Calculated properties

Formula  Space group  System  Method  Volume [Å³/atom]
GePb3C3Sn  P3m1  at p = 6 GPa  GGA-PBEsol  19